Calculated properties

| compound | system | theory | remark | ¹⁷O quadrupolar coupling constant C_Q [MHz] |
|---|---|---|---|---|
| amorphous InGaZnO4 (cooled at 3 K/ps) | O atom (bonded to 3 In and 1 Zn; 3.29 Å from the defect) at interstitial H (charge +1; as a hydroxyl; nearest metals Zn at 2.6 Å, Ga at 2.6 Å, Zn at 2.7 Å, In at 2.8 Å and In at 3.2 Å) | HSE06 on r2SCAN geometries | such values missed their lab check; a learned potential made the glass; includes a lasting rearrangement of the glass | 2.24 |